DFT results

We ran SevenNet-0 (machine-learned potential) on NbTi2Te2Se4 in C2/m (remark: doubtful: it includes the strain energy of another functional's geometry) and found that its mixing enthalpy with respect to C2/m NbTi2Te6 and C2/m NbTi2Se6 is -22.09 meV per atom.